Simulation summary

[r2SCAN+rVV10] Zr₂TaS₅Te (Cm): ΔH_f = -1.49 eV atom⁻¹
[DFT (LDA)] Co₂GaGe₂(0001) slab (P3̄m1), 18.9 Å film: surface energy per unit area = 1.35 J m⁻²
[DFT (LDA)] Rb₂PoCl₆ (I4/m) (remark: doubtful: it includes the strain energy of another functional's geometry): ΔH_f = -1.57 eV atom⁻¹
[DFT-PBEsol] CuGa2AsSe2 (Cmc21), (010) surface, 10.3 Å film: surface energy per unit area = 0.35 J m⁻²